PbRu₃O₈ (C2/m) by GFN1-xTB (tight binding) -> lowest zone-center optical phonon frequency (negative if imaginary) -84.32 cm⁻¹
rock-salt caesium iodide, (001) biaxial strain, ε = +1.5% by MACE-MPA-0 (machine-learned potential) -> lowest zone-center optical phonon frequency (negative if imaginary) 56.89 cm⁻¹
ordered CdS₀.₅Te₀.₅ (P3m1), (0001) biaxial strain, ε = +1% by LDA -> lowest zone-center optical phonon frequency (negative if imaginary) 31.58 cm⁻¹
ordered Ge₀.₇₅Si₀.₂₅ (R3m), (112̄0) biaxial strain, ε = -2.4% by PBEsol -> lowest zone-center optical phonon frequency (negative if imaginary) 56.02 cm⁻¹
Ga3InSb4 (P3m1) by r2SCAN -> lowest zone-center optical phonon frequency (negative if imaginary) 30.34 cm⁻¹
TiAsCl (P3m1), (0001) biaxial strain, ε = +2% by PBE+D3(BJ) -> lowest zone-center optical phonon frequency (negative if imaginary) 136.5 cm⁻¹
niobium(IV) sulfide (NbS₂), two-dimensional structure by PBE -> lowest zone-center optical phonon frequency (negative if imaginary) 218.3 cm⁻¹
RuAl₂ (I4/mmm), at 20 GPa by TPSS -> lowest zone-center optical phonon frequency (negative if imaginary) 309.4 cm⁻¹
PbZnSe₂ (R3̄m) by PBEsol -> lowest zone-center optical phonon frequency (negative if imaginary) 27.44 cm⁻¹
SnCu₃Hf₄O₁₂ (Im3̄) by MACE-MPA-0 (machine-learned potential) -> lowest zone-center optical phonon frequency (negative if imaginary) -77.80 cm⁻¹
KScSn2O6 (P4/mmm) by PBEsol -> lowest zone-center optical phonon frequency (negative if imaginary) -266.5 cm⁻¹
YScN₂ (P4/mmm), +1.6% uniaxial deformation along [110] by rSCAN -> lowest zone-center optical phonon frequency (negative if imaginary) -155.9 cm⁻¹
In3P2As (I-4m2) by vdW-DF2 -> lowest zone-center optical phonon frequency (negative if imaginary) 50.67 cm⁻¹
PbRu2SnO6 (R3) by PBE (remark: doubtful: it relaxed to a cell whose proportions differ from the given one's by over 8%) -> lowest zone-center optical phonon frequency (negative if imaginary) 84.18 cm⁻¹
MgSnPbBr₆ (P312) by PBEsol -> lowest zone-center optical phonon frequency (negative if imaginary) 16.74 cm⁻¹, direction-averaged optical dielectric constant 5.255, mean long-wavelength refractive index 2.292
VTaC₂ (P4/mmm) by r2SCAN -> lowest zone-center optical phonon frequency (negative if imaginary) 202.6 cm⁻¹